{"compound": "BeZnTe₂", "space_group": "P4̄m2", "method": "HSE", "calculated smallest direct gap [eV]": 2.837}
{"compound": "Al₂TaC₃", "space_group": "P3̄m1", "system": "(101̄0) biaxial strain, ε = +2%", "method": "WC", "calculated band gap [eV]": 0.00}
{"compound": "TaMo₃", "space_group": "Immm", "method": "HSE", "calculated band gap [eV]": 0.00}
{"compound": "CsRb₂Bi₃Te₂SSe₃", "space_group": "Cm", "method": "GGA-PBEsol", "remark": "doubtful", "mean electronic relative permittivity": 9.861, "long-wavelength refractive index (mean over directions)": 3.140}
{"compound": "Sr₂LaSbO₆", "space_group": "C2/m", "method": "G0W0+BSE", "remark": "doubtful", "binding energy of the lowest direct exciton [eV]": 0.822, "refractive index at 589 nm with excitons": 1.912}
{"compound": "Sr₄PbTe₅", "space_group": "I4/m", "method": "mBEEF", "volume [Å³ per atom]": 37.8}
{"compound": "PbTi₂SnO₆", "space_group": "Amm2", "system": "biaxially strained by +3.6% in the (001) plane, cell otherwise fixed", "method": "mBEEF", "calculated smallest direct gap [eV]": 1.907}
{"compound": "ordered Al₀.₅Ga₀.₅PO₄", "space_group": "Cm", "system": "in the AlGaV₂O₈ lattice", "method": "EV93", "mean electronic relative permittivity": 3.692, "long-wavelength refractive index (mean over directions)": 1.921}
{"compound": "SrCaBr2", "space_group": "R-3m", "method": "GGA-PBEsol", "lowest optical phonon at the zone centre (negative if imaginary) [cm⁻¹]": 32.45}
{"compound": "H-phase Ti₂AlN", "system": "-2% uniaxial strain parallel to [11̄00]", "method": "MACE-MPA-0 (machine-learned potential)", "energy relative to the unstrained cell [meV/atom]": 4.478, "uniaxial stress, positive in tension [GPa]": -5.444}
{"compound": "YZrN2", "space_group": "R-3m", "method": "MS0", "volume [Å³ per atom]": 13.1}
{"compound": "Al₃NPAs", "space_group": "Imm2", "system": "(001) biaxial strain, ε = -1%", "method": "GGA-PBEsol", "calculated smallest direct gap [eV]": 0.260}
{"compound": "ordered Li₃As₀.₅P₀.₅", "space_group": "P6̄m2", "method": "r²SCAN", "formation energy [eV per atom]": -0.83}
{"compound": "CaZrPbO5", "space_group": "P-1", "method": "r²SCAN", "lattice constant a [Å]": 5.524, "lattice constant b [Å]": 6.346, "lattice constant c [Å]": 7.617, "density [g/cm³]": 6.134, "mean distance to the nearest neighbour [Å]": 2.113, "shortest distance from Pb to its first shell of neighbours [Å]": 2.078}
{"compound": "Pt3SSe2Te3", "space_group": "P3m1", "method": "r2SCAN+rVV10", "remark": "doubtful: it includes the strain energy of another functional's geometry", "formation energy [eV per atom]": -0.40}
{"compound": "InAl₂", "space_group": "C2/m", "method": "vdW-DF-cx", "volume [Å³ per atom]": 19.7}